Simulation summary

Formula & Case & Method & Remark & one-third of the trace of the ¹⁷O hyperfine tensor [MHz] & ¹⁷O hyperfine tensor eigenvalue closest to zero [MHz] & Intermediate-magnitude principal value of the ¹⁷O hyperfine tensor [MHz] & Largest-magnitude principal value of the ¹⁷O hyperfine tensor [MHz] \\
\hline
amorphous InGaZnO$_4$ cooled from the melt at 3 K/ps & O atom (neighbours Zn at 1.88 Å (which has 3 O), In at 2.10 Å (5 O), In at 2.17 Å (4 O); 4.32 Å from the defect) at an O vacancy holding one H (charge 0; as H on metal; the missing O was bonded to 1 In, 1 Ga and 1 Zn; nearest metals Zn at 1.7 Å, In at 2.0 Å, Ga at 2.4 Å, Ga at 3.4 Å and Ga at 3.6 Å) & LAK on r2SCAN geometries & not checked against measurements; a learned potential made the glass; this form is never the stable one in HSE06 & -76.0 & -62.0 & -62.0 & -103 \\